Relaxed structures from a DFT study of Cd on Al's site at the Sb core of the 90° Shockley partial in AlSb (F-43m)

They can include metastable forms and reference structures, such as a clean host or a free molecule. Learned potentials proposed many of the starting structures, and made any amorphous part.

The defect in the dipole's cell (Al287CdSb288, net moment 1 μB), relaxed in r2SCAN:
576
Lattice="21.3824 -21.4636 0.0156 23.9224 21.4636 -0.0279 0 0 17.4789" pbc="T T T"
Al 24.747 -17.43 0.012
Sb 24.636 -14.755 0.008
Al 19.602 -13.848 0.009
Sb 11.961 -11.164 0.017
Sb 19.565 -11.166 0.008
Sb 27.093 -11.154 0.002
Al 22.091 -10.278 0.006
Sb 22.124 -7.599 0.007
Sb 29.625 -7.618 0.004
Al 9.374 -6.671 0.015
Al 17.094 -6.691 0.001
Al 24.648 -6.702 0.005
Al 32.138 -6.746 0.024
Sb 32.207 -4.077 0.032
Sb 9.28 -3.989 0.017
Sb 24.773 -4.023 0.003
Al 4.175 -3.121 0.011
Al 19.789 -3.128 0.002
Al 27.301 -3.118 -0.001
Sb 20.155 -0.466 0
Al 1.237 0.457 0.018
Sb 23.035 3.124 0
Sb 38.596 3.097 0.008
Sb 15.633 3.263 -0.003
Al 25.578 4.033 0.003
Al 18.132 4.081 0.003
Sb 18.206 6.735 0.01
Sb 25.696 6.71 0.003
Sb 33.328 6.674 0.019
Al 20.709 7.615 0.003
Al 28.235 7.594 0.01
Al 35.876 7.589 -0.003
Sb 13.217 10.255 -0.009
Sb 20.73 10.281 0.008
Sb 28.27 10.279 0.002
Al 15.72 11.129 0.035
Al 23.234 11.186 -0.002
Al 30.802 11.177 0.014
Sb 23.191 13.862 -0.006
Sb 30.773 13.865 -0.005
Al 18.182 14.675 -0.009
Al 25.701 14.759 -0.01
Sb 25.584 17.436 -0.021
Al 20.54 18.316 -0.02
Sb 3.794 -0.452 0.082
Al 8.657 0.45 0.071
Al 33.336 3.971 0.094
Sb 15.688 13.787 0.085
Al 34.734 -3.249 0.203
Al 15.101 0.675 0.302
Sb 35.242 -0.657 0.707
Al 12.724 0.669 1.423
Sb 37.889 -0.671 1.896
Sb 13.319 -3.893 2.024
Al 13.261 -6.601 2.119
Sb 31.284 -0.566 2.133
Al 26.47 0.458 2.113
Al 42.792 0.474 2.149
Sb 11.941 3.175 2.064
Al 7.066 4.085 2.141
Al 9.477 7.637 2.124
Sb 18.488 -18.322 2.188
Al 20.999 -17.42 2.194
Sb 20.872 -14.747 2.191
Sb 28.367 -14.72 2.171
Al 15.773 -13.859 2.193
Al 23.383 -13.856 2.19
Sb 15.762 -11.162 2.187
Sb 23.34 -11.183 2.188
Sb 30.832 -11.177 2.171
Al 33.35 -10.352 2.187
Al 18.299 -10.268 2.195
Al 25.848 -10.284 2.19
Al 10.696 -10.233 2.209
Sb 33.337 -7.707 2.194
Sb 18.336 -7.581 2.201
Sb 25.869 -7.617 2.188
Sb 10.708 -7.518 2.197
Al 20.879 -6.7 2.195
Al 28.38 -6.74 2.184
Sb 28.465 -4.075 2.182
Sb 5.492 -3.996 2.204
Sb 21.008 -4.02 2.2
Al 38.244 -3.303 2.191
Al 30.965 -3.195 2.197
Al 8.018 -3.05 2.24
Al 15.962 -3.074 2.162
Al 23.553 -3.114 2.186
Sb 23.904 -0.447 2.168
Al 5.1 0.465 2.246
Al 19.03 0.453 2.214
Sb 4.609 3.119 2.18
Sb 19.299 3.122 2.19
Sb 26.85 3.122 2.174
Al 21.814 4.027 2.189
Al 29.439 3.986 2.185
Al 37.204 3.957 2.186
Al 14.389 4.154 2.156
Sb 21.932 6.701 2.188
Sb 29.516 6.681 2.186
Sb 37.164 6.664 2.174
Sb 14.454 6.793 2.189
Al 16.969 7.608 2.195
Al 24.448 7.611 2.187
Al 32.071 7.565 2.227
Sb 16.977 10.262 2.211
Sb 24.487 10.29 2.185
Sb 32.093 10.275 2.198
Al 19.474 11.161 2.192
Al 27.009 11.19 2.185
Sb 19.43 13.828 2.19
Sb 26.981 13.873 2.178
Al 21.921 14.743 2.179
Al 29.505 14.783 2.183
Sb 21.799 17.417 2.165
Al 24.287 18.329 2.161
Sb 23.938 21.002 2.165
Al 35.824 -6.827 2.309
Sb 16.526 -0.449 2.259
Sb 34.611 3.16 2.298
Sb 35.769 -4.177 2.449
Sb 7.703 -0.376 2.409
Cd 33.782 0.541 2.775
Sb 12.771 -0.406 3.959
Al 30.087 0.432 4.245
Al 38.875 0.45 4.202
Sb 14.507 -7.516 4.34
Al 12.153 -3.01 4.266
Sb 27.57 -0.461 4.345
Sb 41.478 -0.457 4.27
Sb 15.56 3.121 4.319
Sb 38.564 3.118 4.348
Al 41.103 4.028 4.339
Al 10.741 4.127 4.275
Sb 10.724 6.779 4.299
Sb 25.563 17.422 4.347
Al 20.541 18.34 4.342
Sb 22.257 -18.334 4.377
Al 24.753 -17.428 4.38
Sb 17.07 -14.753 4.372
Sb 24.629 -14.76 4.375
Al 19.598 -13.859 4.375
Al 27.127 -13.863 4.371
Sb 11.963 -11.176 4.387
Sb 19.566 -11.179 4.374
Sb 27.076 -11.2 4.372
Al 22.091 -10.288 4.374
Al 29.58 -10.328 4.361
Al 14.489 -10.226 4.364
Sb 29.571 -7.679 4.371
Sb 22.127 -7.611 4.373
Al 32.09 -6.889 4.379
Al 17.071 -6.658 4.384
Al 24.647 -6.706 4.372
Al 9.452 -6.551 4.388
Sb 32.067 -4.261 4.367
Sb 39.48 -4.102 4.401
Sb 17.167 -3.969 4.394
Sb 24.768 -4.032 4.369
Sb 9.479 -3.817 4.39
Al 4.146 -3.134 4.377
Al 19.757 -3.108 4.381
Al 27.291 -3.132 4.364
Sb 3.786 -0.462 4.373
Sb 20.139 -0.447 4.447
Al 15.274 0.441 4.421
Al 1.255 0.464 4.351
Al 22.702 0.456 4.386
Sb 23.048 3.123 4.369
Sb 30.698 3.072 4.385
Sb 8.247 3.256 4.355
Al 18.065 4.014 4.368
Al 25.592 4.028 4.358
Sb 18.175 6.685 4.378
Sb 25.711 6.712 4.365
Sb 33.323 6.66 4.45
Al 13.219 7.647 4.369
Al 20.683 7.584 4.371
Al 28.25 7.608 4.364
Al 35.875 7.574 4.368
Sb 13.21 10.292 4.376
Sb 20.716 10.255 4.371
Sb 28.295 10.301 4.364
Al 15.73 11.112 4.401
Al 23.22 11.17 4.369
Al 30.83 11.222 4.373
Sb 15.711 13.758 4.442
Sb 23.18 13.847 4.362
Sb 30.838 13.93 4.361
Al 18.184 14.694 4.386
Al 25.688 14.746 4.359
Al 33.329 3.95 4.478
Al 34.481 -3.295 4.656
Al 8.815 0.668 4.676
Sb 33.956 -0.721 5.297
Al 11.186 0.663 5.797
Sb 31.29 -0.688 6.343
Sb 11.918 3.17 6.442
Sb 15.77 -11.152 6.544
Sb 30.833 -11.182 6.545
Al 13.256 -6.601 6.545
Sb 13.311 -3.891 6.536
Al 30.933 -3.316 6.547
Sb 37.879 -0.511 6.457
Al 26.439 0.477 6.546
Al 42.772 0.46 6.453
Al 14.411 4.048 6.513
Al 21.803 4.014 6.55
Al 29.404 4.017 6.536
Sb 14.44 6.712 6.535
Al 9.484 7.626 6.5
Al 24.446 7.597 6.548
Al 27.006 11.173 6.548
Sb 26.97 13.855 6.541
Al 21.922 14.747 6.545
Al 29.493 14.757 6.54
Sb 21.803 17.425 6.528
Al 24.293 18.338 6.531
Sb 23.956 21.015 6.503
Sb 18.466 -18.333 6.554
Al 20.984 -17.432 6.561
Sb 20.862 -14.757 6.564
Sb 28.366 -14.716 6.571
Al 23.376 -13.866 6.563
Al 15.797 -13.842 6.556
Sb 23.331 -11.192 6.562
Al 18.308 -10.27 6.556
Al 25.84 -10.295 6.555
Al 33.342 -10.329 6.578
Al 10.697 -10.237 6.571
Sb 33.334 -7.683 6.587
Sb 18.346 -7.589 6.552
Sb 25.855 -7.629 6.56
Sb 10.707 -7.524 6.569
Al 35.847 -6.867 6.648
Al 28.368 -6.769 6.558
Al 20.886 -6.705 6.557
Sb 28.423 -4.109 6.562
Sb 5.468 -4.028 6.552
Sb 21.016 -4.029 6.553
Al 38.213 -3.192 6.563
Al 7.985 -3.076 6.556
Al 23.56 -3.121 6.556
Al 15.924 -3.043 6.601
Sb 23.913 -0.456 6.568
Al 4.905 0.463 6.591
Al 18.834 0.455 6.62
Sb 4.604 3.133 6.553
Sb 19.276 3.11 6.556
Sb 26.83 3.138 6.553
Al 37.279 4.013 6.572
Al 7.073 4.091 6.568
Sb 21.926 6.692 6.554
Sb 29.5 6.704 6.558
Sb 37.194 6.701 6.55
Al 16.947 7.582 6.562
Al 32.045 7.606 6.598
Sb 16.969 10.242 6.584
Sb 24.483 10.277 6.55
Sb 32.084 10.304 6.57
Al 19.472 11.135 6.557
Sb 19.441 13.799 6.554
Sb 35.813 -4.225 6.729
Sb 7.402 -0.449 6.656
Sb 34.746 3.082 6.693
Sb 16.221 -0.371 6.769
Al 35.453 0.489 7.077
Sb 11.15 -0.435 8.319
Al 11.802 -3.041 8.627
Al 30.332 0.445 8.626
Al 39.145 0.436 8.587
Al 10.751 4.109 8.637
Sb 22.252 -18.336 8.746
Sb 24.637 -14.754 8.747
Sb 17.07 -14.747 8.747
Al 19.598 -13.851 8.75
Al 27.124 -13.815 8.743
Sb 19.562 -11.17 8.748
Sb 27.094 -11.153 8.742
Al 14.496 -10.265 8.734
Al 22.089 -10.28 8.747
Al 29.607 -10.282 8.73
Sb 14.537 -7.569 8.708
Sb 22.123 -7.601 8.749
Sb 29.626 -7.616 8.743
Al 17.092 -6.695 8.741
Al 24.648 -6.702 8.746
Sb 39.476 -4.131 8.72
Sb 17.22 -4.016 8.738
Sb 24.772 -4.023 8.748
Al 4.175 -3.121 8.748
Al 19.787 -3.129 8.744
Al 27.299 -3.117 8.741
Sb 20.152 -0.467 8.741
Sb 27.738 -0.455 8.674
Sb 41.658 -0.47 8.676
Al 1.238 0.457 8.75
Al 22.682 0.461 8.73
Sb 8.306 3.13 8.723
Sb 23.034 3.124 8.739
Sb 30.698 3.105 8.711
Sb 38.589 3.082 8.745
Sb 15.633 3.263 8.736
Al 25.577 4.035 8.736
Al 41.11 4.035 8.725
Al 18.132 4.081 8.741
Sb 18.206 6.734 8.747
Sb 25.693 6.711 8.741
Sb 10.717 6.758 8.682
Al 13.224 7.603 8.72
Al 20.709 7.614 8.74
Al 28.232 7.594 8.744
Al 35.871 7.573 8.736
Sb 13.218 10.251 8.729
Sb 20.73 10.28 8.745
Sb 28.269 10.279 8.741
Al 23.234 11.185 8.735
Sb 23.191 13.862 8.73
Sb 30.771 13.867 8.736
Al 18.186 14.672 8.731
Al 25.701 14.758 8.727
Sb 25.585 17.436 8.715
Al 20.546 18.312 8.718
Al 24.749 -17.429 8.751
Sb 11.958 -11.177 8.76
Al 32.139 -6.751 8.765
Al 9.373 -6.671 8.756
Sb 32.198 -4.076 8.764
Sb 9.28 -3.989 8.757
Sb 3.796 -0.452 8.818
Al 8.657 0.45 8.81
Al 33.309 3.942 8.818
Sb 33.326 6.65 8.772
Al 15.725 11.112 8.774
Al 30.799 11.18 8.756
Sb 15.699 13.766 8.823
Al 34.724 -3.278 8.956
Al 15.1 0.675 9.039
Sb 35.272 -0.673 9.517
Al 12.723 0.669 10.163
Sb 37.92 -0.671 10.679
Sb 13.318 -3.896 10.764
Sb 11.94 3.175 10.803
Sb 18.493 -18.322 10.926
Al 21.003 -17.418 10.932
Sb 20.875 -14.745 10.93
Sb 28.368 -14.72 10.911
Al 15.753 -13.892 10.933
Al 23.386 -13.852 10.929
Sb 15.749 -11.187 10.927
Sb 23.345 -11.178 10.927
Sb 30.832 -11.178 10.91
Al 33.352 -10.358 10.925
Al 18.289 -10.282 10.935
Al 25.854 -10.275 10.93
Al 10.694 -10.238 10.948
Sb 33.34 -7.713 10.931
Sb 18.33 -7.592 10.941
Sb 25.882 -7.604 10.928
Sb 10.707 -7.522 10.937
Al 20.874 -6.705 10.935
Al 28.396 -6.721 10.924
Al 13.259 -6.604 10.858
Sb 5.491 -3.994 10.942
Sb 21.005 -4.024 10.942
Sb 28.493 -4.045 10.923
Al 38.265 -3.315 10.934
Al 31.007 -3.181 10.945
Al 15.96 -3.076 10.901
Al 23.55 -3.115 10.929
Sb 31.338 -0.505 10.876
Sb 23.898 -0.447 10.912
Al 26.461 0.463 10.856
Al 42.806 0.475 10.878
Sb 4.61 3.119 10.919
Sb 19.299 3.123 10.929
Sb 26.84 3.127 10.914
Al 37.182 3.887 10.929
Al 21.814 4.029 10.928
Al 29.425 3.993 10.922
Al 7.067 4.085 10.88
Al 14.389 4.153 10.896
Sb 37.134 6.61 10.915
Sb 21.931 6.702 10.927
Sb 29.508 6.685 10.925
Sb 14.455 6.791 10.928
Al 9.478 7.636 10.864
Al 16.972 7.602 10.935
Al 24.446 7.612 10.926
Sb 24.485 10.291 10.924
Sb 32.091 10.272 10.938
Al 19.476 11.158 10.931
Al 27.008 11.189 10.924
Sb 19.434 13.825 10.929
Sb 26.98 13.873 10.917
Al 21.925 14.739 10.917
Al 29.502 14.786 10.922
Sb 21.805 17.413 10.903
Al 24.292 18.327 10.899
Sb 23.947 21.001 10.899
Al 35.835 -6.861 11.045
Al 8.017 -3.049 10.979
Sb 16.521 -0.45 10.998
Al 5.101 0.465 10.983
Al 19.024 0.455 10.953
Al 32.065 7.561 10.968
Sb 16.981 10.254 10.952
Sb 7.704 -0.375 11.148
Sb 34.533 3.034 11.06
Sb 35.797 -4.212 11.171
Al 33.787 0.451 11.415
Sb 12.77 -0.407 12.699
Al 12.151 -3.01 13.005
Sb 41.518 -0.461 13.007
Al 30.102 0.453 13.013
Al 38.936 0.457 12.965
Al 10.741 4.126 13.015
Sb 10.725 6.778 13.038
Sb 22.26 -18.332 13.116
Al 24.756 -17.426 13.118
Sb 17.071 -14.754 13.111
Sb 24.632 -14.758 13.114
Al 19.599 -13.858 13.113
Al 27.129 -13.86 13.11
Sb 11.96 -11.187 13.125
Sb 19.567 -11.178 13.113
Sb 27.079 -11.196 13.111
Al 22.093 -10.286 13.112
Al 29.583 -10.325 13.1
Al 14.486 -10.234 13.102
Sb 29.576 -7.673 13.109
Sb 22.131 -7.609 13.112
Sb 14.505 -7.522 13.078
Al 32.098 -6.892 13.117
Al 17.068 -6.662 13.122
Al 24.651 -6.703 13.111
Al 9.45 -6.55 13.126
Sb 32.088 -4.259 13.11
Sb 39.492 -4.108 13.146
Sb 17.163 -3.971 13.133
Sb 24.777 -4.028 13.108
Sb 9.477 -3.816 13.129
Al 4.147 -3.134 13.117
Al 19.753 -3.109 13.12
Al 27.301 -3.128 13.107
Sb 3.789 -0.462 13.111
Sb 27.587 -0.455 13.076
Al 1.26 0.465 13.088
Al 22.693 0.459 13.126
Sb 15.56 3.121 13.059
Sb 23.046 3.124 13.11
Sb 30.672 3.089 13.136
Sb 38.57 3.114 13.093
Sb 8.246 3.256 13.095
Al 18.065 4.014 13.109
Al 25.589 4.033 13.103
Al 41.11 4.03 13.076
Sb 18.175 6.685 13.121
Sb 25.707 6.715 13.105
Al 13.22 7.645 13.109
Al 20.683 7.584 13.112
Al 28.246 7.608 13.108
Al 35.873 7.561 13.11
Sb 13.212 10.29 13.116
Sb 20.716 10.255 13.112
Sb 28.294 10.302 13.104
Al 15.734 11.103 13.143
Al 23.22 11.17 13.11
Al 30.827 11.226 13.11
Sb 23.18 13.846 13.104
Sb 30.836 13.933 13.098
Al 18.191 14.688 13.125
Al 25.688 14.746 13.099
Sb 25.564 17.421 13.087
Al 20.553 18.333 13.082
Sb 20.132 -0.447 13.186
Al 15.272 0.442 13.162
Sb 33.323 6.64 13.179
Sb 15.719 13.748 13.185
Al 34.512 -3.309 13.35
Al 33.302 3.929 13.254
Al 8.813 0.668 13.417
Sb 34.008 -0.687 13.889
Al 11.185 0.662 14.537
Sb 31.351 -0.671 15.071
Sb 37.924 -0.51 15.186
Al 42.791 0.464 15.198
Sb 11.918 3.17 15.182
Al 9.484 7.626 15.239
Sb 23.968 21.015 15.243
Sb 18.471 -18.331 15.292
Al 20.988 -17.43 15.299
Sb 20.865 -14.754 15.302
Sb 28.366 -14.715 15.31
Al 23.379 -13.863 15.301
Al 15.799 -13.841 15.298
Sb 15.771 -11.151 15.283
Sb 23.335 -11.188 15.3
Sb 30.834 -11.182 15.284
Al 18.309 -10.269 15.295
Al 25.844 -10.29 15.294
Al 33.344 -10.329 15.316
Al 10.697 -10.236 15.307
Sb 33.336 -7.683 15.327
Sb 18.347 -7.588 15.291
Sb 25.863 -7.622 15.298
Sb 10.707 -7.523 15.306
Al 28.377 -6.759 15.298
Al 20.887 -6.704 15.295
Al 13.256 -6.601 15.283
Sb 28.445 -4.096 15.3
Sb 5.467 -4.028 15.293
Sb 21.017 -4.028 15.29
Sb 13.31 -3.891 15.275
Al 30.963 -3.304 15.291
Al 38.219 -3.191 15.302
Al 7.984 -3.075 15.296
Al 23.56 -3.12 15.293
Al 15.923 -3.043 15.34
Sb 23.912 -0.455 15.298
Al 4.903 0.462 15.332
Al 26.438 0.479 15.277
Sb 4.604 3.133 15.293
Sb 19.276 3.11 15.297
Sb 26.827 3.139 15.296
Al 14.411 4.048 15.254
Al 21.802 4.015 15.291
Al 29.4 4.019 15.308
Al 37.28 4.013 15.315
Al 7.072 4.091 15.308
Sb 14.44 6.712 15.276
Sb 21.926 6.693 15.295
Sb 29.499 6.706 15.3
Sb 37.195 6.702 15.292
Al 16.947 7.584 15.305
Al 24.446 7.598 15.292
Al 32.045 7.608 15.329
Sb 16.968 10.244 15.33
Sb 24.483 10.278 15.292
Sb 32.084 10.304 15.3
Al 19.472 11.134 15.298
Al 27.006 11.174 15.29
Sb 19.443 13.798 15.297
Sb 26.97 13.855 15.282
Al 21.923 14.746 15.287
Al 29.492 14.758 15.28
Sb 21.805 17.424 15.274
Al 24.295 18.337 15.272
Al 35.845 -6.857 15.377
Sb 7.4 -0.449 15.396
Al 18.831 0.455 15.361
Sb 34.749 3.076 15.434
Sb 35.81 -4.213 15.454
Sb 16.219 -0.371 15.509
Al 35.494 0.479 15.761
Sb 11.149 -0.435 17.058
Al 39.16 0.449 17.33
Sb 14.539 -7.562 17.446
Al 11.802 -3.04 17.367
Sb 27.738 -0.457 17.392
Sb 41.667 -0.465 17.413
Al 30.339 0.436 17.39
Al 10.751 4.11 17.377
Sb 10.717 6.76 17.421
Sb 22.25 -18.336 17.487
Sb 17.076 -14.74 17.486
Al 27.123 -13.816 17.482
Al 14.5 -10.256 17.472
Al 29.606 -10.282 17.468
Sb 39.469 -4.13 17.465
Sb 17.221 -4.013 17.476
Al 22.686 0.46 17.466
Sb 8.306 3.13 17.463
Sb 30.724 3.099 17.46
Al 41.113 4.041 17.461
Al 13.224 7.606 17.46
